Calculations on the (20-21)/[1-210] STGB of close-packed hexagonal Ru (tensile loading along the GB normal, 0 K, lateral cell constrained, 44 sites, minimum in-plane width 2.7 Å, GBs 13 Å apart) with r²SCAN (remark: not checked against measurements) yield a change in ideal tensile strength relative to the perfect crystal pulled the same way in its primitive cell of -26.5 %.